r²SCAN predicts that an F atom in an interstitial site of the asymmetric 70° (10 -6 -4 1)/(8 -6 -2 -9) GB in hcp Ru (MLIP stability rank 72/79 (rank 1 most stable), solute coverage 0.99 atoms/nm²) (remark: it moved off that site as it relaxed) has a smallest distance between an fluorine atom and any ruthenium atom of 2.16 Å, a F solute Bader net charge of -0.72 e and a fluorine solute atomic volume from Voronoi tessellation of 11.6 Å³.